DFT results

* a Ge dangling bond (backed by two Si and one Ge) with N in place of the Ge near the interface of SiO2 on relaxed Si0.5Ge0.5(001), 0.5 Å into the Si0.5Ge0.5 from interface 2: r²SCAN (remark: one site in one model; the same calculation in HSE06 missed its lab check) 0/-1 trap level above the Si0.5Ge0.5 valence band edge 0.59 eV
* AlN (aluminum nitride), Zr_{Al}-Mg_{Al} pair, charge +1, spin 1/2, about Cs symmetry, nucleus: Al with 4 N at 1.87 to 1.91 Å, 1.91 Å from the atom with the most spin, mean of 2 alike: HSE (remark: the isotropic part lacks core polarization) a_iso(²⁷Al) -26.6 MHz, axial part b of the aluminum-27 hyperfine interaction (A∥ = A_iso + 2b) 1.05 MHz
* Ni2Si (nickel silicide) in No. 62, Ni randomly substituted for Si, defect concentration 19% on the Si sublattice, 6.2 per 100 sites overall, FM starting configuration: r²SCAN on PBEsol geometries (remark: this functional tends to overestimate metals' moments) N(E_F) 0.55 states/(eV atom)
* aqueous conversion of [Mn(C4H3O6)(H2O)3]⁻ (octahedral, sextet, ligand bound by 1 alcohol O and 2 carboxyl O, protonated at alcohol O) to [Mn(C4H4O6)(OH)(H2O)3]⁻ (octahedral, sextet, ligand bound by 2 carboxyl O, protonated at alcohol O ×2), balanced by liquid water; ligand, in any protonation state: L-tartrate: r²SCAN-D4/SMD//B3LYP-D4 with no outer waters (remark: not checked against measurements) ΔG°(25 °C) 0.2 kJ mol⁻¹